[r²SCAN+rVV10 with HSE06 band edges] Pa-3 FeS2(100) on P63mc ZnO(11-20): valence offset (film less substrate) = 0.852 eV, conduction offset (film less substrate) = 0.570 eV
[r²SCAN+rVV10 with HSE06 band edges] P63/mmc WSe2(0001) on P63/mmc MoS2(0001): valence offset (film less substrate) = 0.631 eV, conduction offset (film less substrate) = 0.600 eV; vs expt.: the interface of WSe2 with MoS2: valence band offset 0.83 eV (WSe2's edge is the higher, stacked monolayer heterobilayer), conduction band offset 0.76 eV (WSe2's edge is the higher, stacked monolayer heterobilayer)
[r²SCAN+rVV10 with HSE06 band edges] KCl(100)/CaMg2As2(0001) interface: valence offset (film less substrate) = -4.56 eV, conduction offset (film less substrate) = 0.196 eV
[r²SCAN+rVV10 with HSE06 band edges] Ga2Se3(010)/ZnSe(110) interface: valence offset (film less substrate) = -0.0774 eV, conduction offset (film less substrate) = -0.363 eV
[r²SCAN+rVV10 with HSE06 band edges] P21/c LaTaO4(001) on P42/mnm NiF2(100): valence offset (film less substrate) = -0.561 eV, conduction offset (film less substrate) = -1.55 eV
[r²SCAN+rVV10 with HSE06 band edges] Pmc21 ScAlN2(110) [wurtzite (10-10)] on Pm-3m SrTiO3(110): valence offset (film less substrate) = 1.67 eV, conduction offset (film less substrate) = 2.54 eV
[r²SCAN+rVV10 with HSE06 band edges] MgO(100)/SnS(100) interface: valence offset (film less substrate) = -1.81 eV, conduction offset (film less substrate) = 3.65 eV
[r²SCAN+rVV10 with HSE06 band edges] NaH(100)/BaS3(100) interface, lattice match 2: valence offset (film less substrate) = -0.226 eV, conduction offset (film less substrate) = 2.22 eV
[r²SCAN+rVV10 with HSE06 band edges] F-43m ZnTe(110) on Pnma SrV2O6(001): valence offset (film less substrate) = 3.31 eV, conduction offset (film less substrate) = 1.13 eV
[r²SCAN+rVV10 with HSE06 band edges] SiC(110) (F-43m)/BAs(110) interface: valence offset (film less substrate) = -0.889 eV, conduction offset (film less substrate) = -0.419 eV
[r²SCAN+rVV10 with HSE06 band edges] Fm-3m KBr(110) on R-3c Al2O3(01-12): valence offset (film less substrate) = 0.728 eV, conduction offset (film less substrate) = -1.95 eV
[r²SCAN+rVV10 with HSE06 band edges] PdF4(010)/NdAlO3(10-11) interface (remark: 4f levels left out): valence offset (film less substrate) = -1.09 eV, conduction offset (film less substrate) = -3.81 eV
[r²SCAN+rVV10 with HSE06 band edges] Sr2Ge(001)/Cu2HgGeS4(110) interface: valence offset (film less substrate) = 0.370 eV, conduction offset (film less substrate) = 0.0707 eV
[r²SCAN+rVV10 with HSE06 band edges] Na3OCl(110)/SnO2(110) interface, lattice match 2: valence offset (film less substrate) = 2.65 eV, conduction offset (film less substrate) = 3.46 eV
[r²SCAN+rVV10 with HSE06 band edges] NaTlO2(10-14)/CaO(100) interface: valence offset (film less substrate) = 0.127 eV, conduction offset (film less substrate) = -3.36 eV
[r²SCAN+rVV10 with HSE06 band edges] Fm-3m CaF2(111) on R-3c TeO3(0001), fit 2: valence offset (film less substrate) = 1.13 eV, conduction offset (film less substrate) = 7.47 eV
[r²SCAN+rVV10 with HSE06 band edges] CdTe(110)/GaP(110) interface: valence offset (film less substrate) = -0.247 eV, conduction offset (film less substrate) = -1.17 eV
[r²SCAN+rVV10 with HSE06 band edges] P63/mmc MgMoN2(0001) on P63/mmc MoSe2(0001): valence offset (film less substrate) = 1.11 eV, conduction offset (film less substrate) = 0.988 eV
[r²SCAN+rVV10 with HSE06 band edges] R-3m RbTbSe2(10-11) on P-3m1 CaZn2As2(10-11), fit 2 (remark: 4f levels left out): valence offset (film less substrate) = -1.36 eV, conduction offset (film less substrate) = -0.0344 eV
[r²SCAN+rVV10 with HSE06 band edges] MgSiN2(010)/polar orthorhombic ZrO2(110) interface, lattice match 3: valence offset (film less substrate) = 1.38 eV, conduction offset (film less substrate) = 1.46 eV
[r²SCAN+rVV10 with HSE06 band edges] AlP(110)/YScO3(100) interface: valence offset (film less substrate) = 2.34 eV, conduction offset (film less substrate) = -1.70 eV
[r²SCAN+rVV10 with HSE06 band edges] AgScSe2(0001)/SrMg2As2(0001) interface, lattice match 2: valence offset (film less substrate) = 0.0318 eV, conduction offset (film less substrate) = -0.476 eV
[r²SCAN+rVV10 with HSE06 band edges] KNdTe2(0001)/ScNbO4(010) interface (remark: 4f levels left out): valence offset (film less substrate) = 4.70 eV, conduction offset (film less substrate) = 1.15 eV
[r²SCAN+rVV10 with HSE06 band edges] K2SnCl6(110)/TiPtGe(110) interface: valence offset (film less substrate) = -3.08 eV, conduction offset (film less substrate) = -0.887 eV